Calculated properties

- rhombohedral Al$_9$CuNb$_4$Zr$_2$Mg$_2$Sc$_2$ in R-3m, rhombohedral: PBEsol elastic shear modulus 74 GPa, Young's modulus (Y) 183 GPa
- orthorhombic SnZr in Cmcm, orthorhombic: r2SCAN magnetic moment per atom 0.0 μB per atom
- Sc2HfTaOs4 in R-3m, (01-15) surface: r2SCAN surface energy σ 3.0 J m-2
- rhombohedral InScB in R-3m, rhombohedral: r2SCAN heat of formation -0.6 eV atom⁻¹
- YNb3O6 in P-62m: r2SCAN density 6.02 g/cm³, formation energy ΔE$_{cp}$ relative to the most competing phases -26 meV atom⁻¹, E$_{coh}$ per atom 7.04 eV atom⁻¹
- tetragonal Al$_2$Pt$_2$Ir in I4/mmm, tetragonal: r2SCAN magnetic moment per atom 0.0 μB per atom
- monoclinic Cu$_{12}$Ni$_6$O (0 0 1) in P2$_1$/m, monoclinic, slab: large: RPBE RPBE-calculated oxygen adsorption energy ΔE_O* 1.22 eV, ΔE$_{ads}$(OH) at the RPBE level 0.41 eV, energy of adsorption of O minus that of OH using the Hammer–Hansen–Nørskov revised PBE (RPBE) functional 0.81 eV
- tetragonal Lu$_4$PbSe$_3$ in I4/mmm, tetragonal: r2SCAN+rVV10 volume per atom 24 Å³ per atom
- trigonal ZrCaSb$_2$ (01-11) in P-3m1, trigonal: r2SCAN work function φ 3.2 eV
- monoclinic InSbS$_4$ in P2/m, monoclinic: r2SCAN+rVV10 calculated E$_g$^dir 0.94 eV
- monoclinic GaYCaGeO$_6$ in P2$_1$, monoclinic: r2SCAN+rVV10 density 5.74 g/cm³, formation energy ΔE$_{cp}$ relative to the most competing phases 40 meV atom⁻¹, E$_{coh}$ per atom 5.90 eV atom⁻¹
- YAl3C3 in P63/mmc: r2SCAN+rVV10 K$_0$ 169 GPa
- monoclinic TmLuO$_4$ in P2/m, monoclinic: r2SCAN+rVV10 (remark: 4f levels left out) calculated band gap 4.3 eV
- rhombohedral SnZnLiSbO$_6$ in R3, rhombohedral: r2SCAN+rVV10 heat of formation -1.8 eV atom⁻¹
- tetragonal Al$_8$Mn$_4$Y in I4/mmm, tetragonal: r2SCAN K$_0$ 96 GPa
- Sr6PbGeO2 in Fm-3m: r2SCAN density 5.22 g/cm³, formation energy ΔE$_{cp}$ relative to the most competing phases 13 meV atom⁻¹, E$_{coh}$ per atom 3.93 eV atom⁻¹